Computed values

## RbLi2SbBr6 (#148), +1.6% biaxial strain in the (0001) plane, other dimensions held
PET-MAD-S 1.6 (machine-learned potential) results
frequency of the lowest Γ-point optical mode (negative values denote imaginary frequencies): 36.46 cm^-1

## Y2ZnSi (#38)
HSE results
frequency of the lowest Γ-point optical mode (negative values denote imaginary frequencies): 126.2 cm^-1